{"compound": "chlorine atom replacing aluminum at the Σ3 [1-10](112) symmetric tilt grain boundary in RhAl of CsCl type", "system": "solute on the Al site 1.3 Å away from the interface plane, boundary area of 0.87 nm² per solute atom", "method": "r²SCAN", "remark": "not checked against measurements", "bulk-to-segregation-site energy difference for the solute, substitutional in bulk RhAl as reference (negative = exothermic segregation) [eV]": -0.91}